Compound  Symmetry  System  Method  Average lateral strain [%]
delafossite CuO2Sc  R-3m  -1.2% uniaxial strain along [0001]  r²SCAN  0.441
C2CsCu  P42/mmc  -0.75% uniaxial strain along [110]  r²SCAN  0.367
GaInN4Sc2  R3m  +0.8% uniaxial strain along [0001]  GGA-PBEsol  -0.150
2H-TaSe2  P63/mmc  +1.6% uniaxial strain along [1-100]  r²SCAN+D3(BJ)  -0.327
AlGeMn2  I4mm  -1% uniaxial strain along [110]  r²SCAN  0.229
Mg3Se5Zn2  I-4m2  +3% uniaxial strain along [110]  r²SCAN  -1.141
BiSbAs2  R3m  -1% uniaxial strain along [1-100]  r²SCAN+D3(BJ)  0.345
CGe6Sn  P3m1  +2.25% uniaxial strain along [0001]  r²SCAN  -0.360
PtTe  R-3m  -2.4% uniaxial strain along [1-100]  r²SCAN+D3(BJ)  0.940
1T-ZrTe2  P-3m1  +1% uniaxial strain along [11-20]  r²SCAN+D3(BJ)  -0.220
CsCu2BiCl6  R-3  -3% uniaxial strain along [0001]  r²SCAN  1.261
rhombohedral Sb2Te3  R-3m  +1.6% uniaxial strain along [1-100]  r²SCAN+D3(BJ)  -0.528
CaO6PbSrZr  R3  -0.8% uniaxial strain along [1-100]  r²SCAN  0.271
AlB2N2P  I-4m2  -1.5% uniaxial strain along [110]  r²SCAN  0.383
GeO4Si  I41md  -1% uniaxial strain along [110]  r²SCAN  0.301
Hf2MnRh  P4/mmm  +1.6% uniaxial strain along [110]  r²SCAN  -0.481